Calculated properties

At the HSE level, SrZrPdTe3 in No. 11 shows a calculated band gap of 0.00 eV. According to r²SCAN, MgAgAs-type TiPtGe has a bulk modulus of 167 GPa. According to GGA-PBEsol, a Cd2SnS2Se(11-20) slab in No. 156 (d_slab = 4.0 Å) has a calculated smallest direct gap of 2.220 eV. At the HSE level, a V_Nb^{0} center (site 2 of 6) in Nb14WRh in No. 65 (32-atom simulation cell) shows a density of states within about 0.4 eV of the Fermi level of 0.868 states/eV per atom.